DFT results

| compound | space group | system | expt. | theory | calculated band gap [eV] |
|---|---|---|---|---|---|
| Ta2WPtSe8 | P3m1, #156 | - | - | r2SCAN | 0.00 |
| Sr2HfSnO6 | P4/mmm, #123 | - | - | PBE | 3.04 |
| Cs4HgCdTe2 | R-3m, #166 | - | - | HSE06@PBE | 2.27 |
| K2AgGaCl6 | Fm-3m, #225 | -1.5% (111) biaxial strain, out-of-plane dimension fixed | - | PBE | 0.71 |
| Sn3SiC4 | Amm2, #38 | ordered, space group Imm2 | - | PBEsol | 0.86 |
| ScPb2AsO6 | P4/mmm, #123 | - | - | r2SCAN | 0.23 |
| GeBiSbTe4 | R3m, #160 | uniaxial strain ∥ [1-100]: +1.6% | unstrained GeBiSbTe4 (trigonal, R-3m): band gap = 0.2 eV | LDA | 0.00 |
| hafnium titanate | Pc, #7 | uniaxial strain ∥ [001]: +1.5% | HfTiO4 (orthorhombic, Pbcn): optical gap = 3.42 eV (nanostructure, nanocrystalline sputtered film, allowed indirect transition, optical transmission) | HSE06 | 4.78 |
| Cd2PCl | P4mm | - | - | LDA | 0.90 |
| TlIn2 | P6/mmm, #191 | - | - | r2SCAN | 0.00 |
| ZrTiSi2 | Pmn21, #31 | +0.5% (001) biaxial strain | - | PBEsol | 0.00 |
| CrNbCSi | R3m, #160 | - | - | LAK | 0.00 |